When neutral palladium on the magnesium site in MgPdPt₄Sb [#123] (28-atom cell) is calculated with DFT-HSE06, the electronic density of states near the Fermi level (within about 0.4 eV) is 0.375 states/eV per atom.
We ran HSEsol on the (001) face of CoS₂ (cobalt disulfide) [#205] (5.4 Å film) and found that its highest spin moment of any atom is 0.983 Bohr magnetons.